HSE06+D3(BJ) run on Pt2ZrTiS4Se4 (C2/m) (remark: doubtful) finished: CBM effective mass = 0.27 m_e
optB88-vdW run on Na2LaBiTeS3 (Pm) (remark: doubtful) finished: CBM effective mass = 0.27 m_e
GGA-PBEsol run on Ba2MgO2Cl2 (C2/m) finished: CBM effective mass = 0.38 m_e
r2SCAN+D3(BJ)-ATM run on orthorhombic Ga5AlN6 (Cmmm, no. 65) finished: CBM effective mass = 0.25 m_e
r²SCAN run on tetragonal Li2MgZnAs2 (P-4m2, no. 115) finished: CBM effective mass = 0.50 m_e
GGA-PBEsol run on VSbO5 (C2/c) finished: CBM effective mass = 1.40 m_e
r²SCAN run on monoclinic Y3Ga2InN6 (C2/m, no. 12) finished: CBM effective mass = 0.12 m_e
GGA-PBEsol run on rhombohedral K2BaSrI6 (R3, no. 146) finished: CBM effective mass = 0.33 m_e
HLE17 run on tetragonal ScAl4Sb5 (I-4, no. 82) (remark: doubtful) finished: CBM effective mass = 0.94 m_e
HSE run on CsLaSeTe (R3m) finished: CBM effective mass = 0.51 m_e
GGA-PBEsol run on tetragonal YScIn2N4 (P-42m, no. 111) finished: CBM effective mass = 0.24 m_e
LDA run on monoclinic Sc2GaAlN4 (C2/m, no. 12) (remark: doubtful) finished: CBM effective mass = 0.44 m_e
SOGGA run on orthorhombic AuC2N3 (Cmcm, no. 63) finished: CBM effective mass = 0.30 m_e
TASK run on tetragonal BeAg2GeS4 (I-4, no. 82) (remark: doubtful) finished: CBM effective mass = 0.61 m_e
r²SCAN run on tetragonal Fr2MoOBr5 (I4mm, no. 107) finished: CBM effective mass = 1.76 m_e
r2SCAN+D3(BJ)-ATM run on Sc5AgSe8 (F-43m) finished: CBM effective mass = 0.63 m_e
r2SCAN-L run on monoclinic BiSbO4 (Cm, no. 8) finished: CBM effective mass = 1.18 m_e
r²SCAN run on cubic FrRbLuInI6 (F-43m, no. 216) finished: CBM effective mass = 0.36 m_e
optB88-vdW run on trigonal Zn2SCl2 (P-3m1, no. 164) finished: CBM effective mass = 0.34 m_e
HISS run on monoclinic Mg3ZnSe3Te (Pm, no. 6) finished: CBM effective mass = 0.19 m_e
r²SCAN run on CdAt2 (I-42d) finished: CBM effective mass = 0.22 m_e
r²SCAN run on SrSc2HfO6 (P-3m1) finished: CBM effective mass = 1.07 m_e
GGA-PBEsol run on Cd3Be3S2Se4 (P3m1) finished: CBM effective mass = 0.17 m_e
r²SCAN run on trigonal SnHgS2 (P3m1, no. 156) (remark: doubtful: it relaxed to a cell whose proportions differ from the given one's by over 8%) finished: CBM effective mass = 0.54 m_e
GGA-PBEsol run on cubic Cs2SrCdCl6 (Fm-3m, no. 225) finished: CBM effective mass = 0.39 m_e
r2SCAN+D4 run on Zn3InAlSe6 (R3) finished: CBM effective mass = 0.17 m_e
optB86b-vdW run on trigonal ZrAs2O6F2 (P-3m1, no. 164) finished: CBM effective mass = 0.63 m_e
optB88-vdW run on monoclinic InSb3STeSe4 (Cm, no. 8) finished: CBM effective mass = 0.30 m_e
GGA-PBEsol run on rhombohedral KBr2Cl (R-3m, no. 166) finished: CBM effective mass = 0.96 m_e
rMS-RPBEl run on rhombohedral Sn2Cd3STe4 (R3m, no. 160) (remark: doubtful: the gap is so narrow that the bands may be inverted) finished: CBM effective mass = 0.20 m_e
r²SCAN run on CuYTe2 (R3m) (remark: doubtful) finished: CBM effective mass = 3.02 m_e
r²SCAN run on trigonal HgZn7S8 (P3m1, no. 156) finished: CBM effective mass = 0.23 m_e